Au4Ag2ZnCd in I4/mmm was studied in rev-vdW-DF2, where its density of states within about 0.4 eV of the Fermi level equals 0.289 states/eV per atom. Mn2Al3In in Fmmm was studied in r2SCAN, where its density of states within about 0.4 eV of the Fermi level equals 0.494 states/eV per atom, its spin polarisation near the Fermi level equals -31.56 %, its highest zone-centre vibration of the computed cell equals 365.0 cm⁻¹, its largest spin moment on one atom equals 2.602 μB and its energy of mixing from MnAl2 and MnIn2 in the P4/mmm structure equals 62.19 meV/atom. Pb4Hg2Se5Te in P-3m1 was studied in BEEF-vdW, where its density of states within about 0.4 eV of the Fermi level equals 0.260 states/eV per atom. Within LDA, Ta4C2Se2TeS in Cm is found to have a density of states within about 0.4 eV of the Fermi level of 0.224 states/eV per atom.